Simulation summary

At the GGA-PBEsol level, tetragonal LiCd$_2$GaSe$_4$ [I-4, No. 82] shows a Debye temperature Θ$_D$ from the average sound velocity of 205.5 K.

According to GGA-PBEsol, In3GaAs2Sb2 [Cm] has a Debye temperature Θ$_D$ from the average sound velocity of 226.2 K.

According to GGA-PBEsol, rhombohedral KAgF$_6$ [R-3m, No. 166] has a Debye temperature Θ$_D$ from the average sound velocity of 185.1 K.

According to BEEF-vdW, Rb2Ag2TiSe4 [C222] has a Debye temperature Θ$_D$ from the average sound velocity of 158.8 K.

According to GGA-PBEsol, rhombohedral LaNiCuGa [R3m, No. 160] has a Debye temperature Θ$_D$ from the average sound velocity of 269.4 K.

According to GGA-PBEsol, monoclinic Na$_2$Al$_2$SSe$_3$ [C2, No. 5] has a Debye temperature Θ$_D$ from the average sound velocity of 189.0 K.

At the GGA-PBEsol level, Ga2AlB2Sb5 [Cm] shows a Debye temperature Θ$_D$ from the average sound velocity of 314.5 K.

At the GGA-PBEsol level, orthorhombic Ti$_2$TaW$_3$ [Cmmm, No. 65] shows a Debye temperature Θ$_D$ from the average sound velocity of 288.6 K.